Simulation summary

Pb2Zn2SeTe3 [P-4m2, No. 115]; r2SCANh; onset of strong absorption (10 per μm): 1.954 eV; reflectance at 589 nm: 32.74 %; refractive index at 589 nm: 3.550; extinction coefficient at 589 nm: 0.640; refractive index at 193 nm: 1.361; extinction coefficient at 193 nm: 2.033